DFT results

We ran LAK on r2SCAN geometries on an In atom (bonded to 6 O; 3.42 Å from the defect) (the lower in coupling of 2 such) at interstitial H (charge -1; as H on metal; nearest metals Ga at 1.6 Å, Ga at 2.9 Å, In at 3.4 Å, In at 3.4 Å and Ga at 3.5 Å) in amorphous In-Ga mixed oxide with a molar In-to-Ga ratio of 1:5 (remark: such values missed their lab check, which had only other elements; a learned potential made the glass; usually not the lowest form at this charge) and found that its C_Q(¹¹⁵In) is -224 MHz.

When the reaction SiCl2I* → SiCl2* + I* on Si-terminated HfSi(210) (axes b < c < a) is calculated with harmonic transition-state theory on r2SCAN+rVV10//rev-vdW-DF2 (remark: the same calculation in rev-vdW-DF2 missed its lab check on barriers), the log10 of the forward rate constant in s⁻¹ at 200 °C is 11.7, the log10 of the forward rate constant in s⁻¹ at 300 °C is 11.8, the log10 of the forward rate constant in s⁻¹ at 400 °C is 11.9 and the log10 of the reverse rate coefficient in s⁻¹ per surface site at 300 °C, for unit coverages of the reacting species is 10.0.

When N_O with added H near the a-Al2O3/a-InGaZn4O7 interface (0.3 Å into the amorphous Al2O3 from interface 1) is calculated with TASK (remark: one site in one model; one charge is only metastable; the same calculation in HSE06 missed its lab check), the 0/-1 CTL referenced to the VBM of amorphous InGaZn4O7 is 4.89 eV and the 0/-2 CTL referenced to the VBM of amorphous InGaZn4O7 is 3.09 eV.

When an O atom (bonded to 1 Ga and 2 Zn; 2.92 Å from the defect) at an O vacancy holding one H (charge -1; as H on metal; the missing O was bonded to 3 Ga; nearest metals Ga at 1.2 Å, Ga at 1.8 Å, Ga at 2.8 Å, Ga at 2.9 Å and Zn at 3.5 Å) in amorphous Ga-Zn oxide (Ga:Zn = 2:1) is calculated with r2SCAN meta-GGA (remark: such values missed their lab check; a learned potential made the glass; metals trap two of the electrons), the ¹⁷O QCC (C_Q) is 4.38 MHz and the asymmetry parameter η of the electric field gradient tensor is 0.74.

When the reaction O-Zr(NEtMe)2(OH)* + H2O → O-Zr(NEtMe)(OH)2* + HNEtMe (co-reactant's ligand exchange; following O-H* + Zr(NEtMe)4 → O-Zr(NEtMe)3* + HNEtMe and then O-Zr(NEtMe)3* + H2O → O-Zr(NEtMe)2(OH)* + HNEtMe; the grafted Zr is bonded to one O and one OH of the surface) on α-cristobalite SiO2(101) with 4.9 single silanols per nm² (1.63 nm² cell) is calculated with HSE06-D3(BJ)//r2SCAN+rVV10 with a ωB97M-V cluster correction (remark: r2SCAN+rVV10 missed its lab check on barriers), the E_a (from the adsorbed state) is 0.39 eV, the E(TS) − E(separated reactants) is -0.42 eV, the reverse barrier from the adsorbed products is 1.21 eV and the effective barrier with desorption included (largest climb from any state to a later one along the reaction path) is 0.87 eV.

We ran harmonic transition-state theory on optB88-vdW//rev-vdW-DF2 on the reaction Ru(tmm)(CO)3* + O* → Ru(CO)3* + CH2C(CH2)CH2O* on Ru(0001) (tmm: trimethylenemethane) (remark: the same calculation in rev-vdW-DF2 missed its lab check on barriers; a ligand is bound by another atom than usual; DFT didn't follow the whole path) and found that its log10 of the reverse rate coefficient in s⁻¹ per surface site at 300 °C, for unit coverages of the reacting species is -0.9.

When W_Zn with added H near the a-HfO2/a-InGaZn4O7 interface (0.3 Å into the amorphous HfO2 from interface 1) is calculated with HISS (remark: one site in one model; includes a wider rearrangement of the stack; the passivant doesn't stay bonded at the defect; not checked against measurements), the energy gain on capture of a free H atom (positive if bound) without change of the charge state +4 is 2.26 eV, the energy gain on capture of a free H atom (positive if bound), Fermi level at the a-InGaZn4O7 valence band maximum is 5.39 eV, the hydrogen binding energy (positive when bound, relative to the free atom) for a midgap Fermi level in amorphous InGaZn4O7 is 3.70 eV and the energy gain on capture of a free H atom (positive if bound), Fermi level at the a-InGaZn4O7 conduction band minimum is 2.21 eV.

When the sulfur–manganese complex (SN–MnGa) in GaN (charge 0, spin 5/2, about Cs symmetry, nucleus: Ga with 4 N at 1.91 to 1.97 Å, 3.3 Å from the atom with the most spin) is calculated with PBEsol on HSE06 geometries, the C_Q(⁶⁹Ga) is -11.7 MHz and the local spin population from Voronoi analysis is 0.011 electrons.

We ran PBEsol on HSE06 geometries on an N vacancy (charge +3; 1.5 Å into the GaN from the interface at the Ga face (0001) of GaN; nearest its centre are O at 0.2 Å, Ga at 1.8 Å and Ga at 2.0 Å) in a stack of Al2O3 on GaN(0001) (remark: atoms' shifts narrowly missed their lab check; one small model of the interface; the glass has partly ordered; includes a wider rearrangement of the stack; atoms move off their sites) and found that its defect-induced initial-state O 1s core-level shift for one atom 0.2 Å from the defect center is 2.12 eV, its defect-induced initial-state Ga 2p core-level shift for one atom 1.8 Å from the defect center is 1.51 eV, its defect-induced initial-state Ga 2p core-level shift for one atom 2.0 Å from the defect center is 1.16 eV, its defect-induced initial-state Ga 2p core-level shift for one atom 2.1 Å from the defect center is 0.86 eV, its defect-induced initial-state Ga 2p core-level shift for one atom 2.2 Å from the defect center is 1.19 eV and its defect-induced initial-state O 1s core-level shift for one atom 2.3 Å from the defect center is 0.97 eV.

We ran r2SCAN meta-GGA on vacancy-assisted lithium migration in V2AlC (space group P63/mmc) (on Al's site, paired with a vacancy of Al) (remark: not checked against measurements) and found that its solute–vacancy binding enthalpy at 0 K (positive when the pair is bound) is -0.12 eV.

When arsenic replacing oxygen (AsO) in rhombohedral BaTiO3 is calculated with DD-RSH-CAM (remark: an unsure finite-size correction; this method missed its lab check), the (7+/5+) level relative to the valence band maximum is 2.16 eV and the (7+/5+) level's depth below the conduction band minimum is 3.03 eV.

We ran r2SCAN+rVV10 on Pb/F co-substituted rutile TiO2 (1 Ti-site Pb and 2 O-site F per 16 f.u.) (lowest arrangement found, stress-free, space group C2) (remark: not checked against measurements; the rutile cell can't hold a distortion that may lower it) and found that its average Ti bond length is 1.945 angstrom, its d_min of Ti bonds is 1.818 angstrom, its effective CN of Ti atoms is 5.6, its largest titanium shift from the ideal position is 0.19 angstrom, its average Pb bond length is 2.326 angstrom and its d_min of Pb bonds is 2.301 angstrom.

When a gas-phase ligand-exchange intermediate (reactants InH2Cl + BH3, products InH3 + BH2Cl) (singlet, with both the old and the new bonds) is calculated with ωB97M-V//ωB97X-D3(BJ) (remark: not checked against measurements), the enthalpy relative to the separated reactants at 298 K is -79.7 kJ/mol.

When the reaction Sb(CH3)3(g) → Sb(CH3)2* + CH3* (dissociative adsorption) at the two atoms of one dimer (bare Si and bare Si) on otherwise hydrogen-terminated Si(001)-2×1 surface (2.36 nm² cell) is calculated with rev-vdW-DF2//r2SCAN+rVV10 (remark: not checked against measurements), the ΔE_ads of the pre-reaction complex (negative when bound) is -1.36 eV and the reaction energy relative to the separated reactants is -2.86 eV.

We ran optB88-vdW//rev-vdW-DF2 on W(s) formation from W(CO)6(g) and 6 N2O(g) with 6 CO2(g) and 6 N2(g) as by-products (remark: this method missed its lab check, putting depositions too far uphill) and found that its electronic reaction energy ΔE_r is -16.08 eV, its ΔG_rxn (200 °C, each gas at 1 bar) is -19.34 eV, its ΔG_rxn (300 °C, each gas at 1 bar) is -19.97 eV and its ΔG_rxn (400 °C, each gas at 1 bar) is -20.61 eV.

We ran HSE06-D3(BJ)//r2SCAN+rVV10 on the reaction Al(NMe2)2* + F* + HNMe2(g) → Al(NMe2)3* + HF(g) at a top Al atom (originally bonded to 5 F) on α-AlF3(11-20) slab (1.39 nm² cell) (remark: not checked against measurements; a state may be metastable) and found that its reaction energy of the ligand's uptake is 2.10 eV.